Computed values

With optB86b-vdW on r2SCAN geometries, we obtain for chromium diffusing by the vacancy mechanism in Mo₃Si [Pm3̄n, no. 223] (on Mo's site, paired with a vacancy of Mo) a magnetic moment of Cr in the lowest-energy state of 0 μB.